Simulation summary

## surface reaction HCOOH_ads → COOH_ads + H_ads on Mo(321) with 6.3 × 10¹⁴ cm⁻² of preadsorbed Br, A = 1.11 nm²
r2SCAN+rVV10//rev-vdW-DF2 results
remark: not checked against measurements
reaction energy with each species adsorbed separately: -0.62 eV

## post-reactive complex in the gas-phase reaction of TaH3Cl2 with H2 to give TaH4Cl and HCl, spin singlet
ωB97X-D3(BJ) results
H-Cl bond distance (bond that forms during the reaction): 1.29 Å
H-Cl Mayer bond order (bond formed by the reaction): 0.94